First-principles data

o-MAX TiMo₂AlC₂ / GGA-PBEsol (remark: doubtful: the average over energy may be far from the value at the Fermi level itself, and can even change the other way) / density of states within about 0.4 eV of the Fermi energy 0.438 states/eV per atom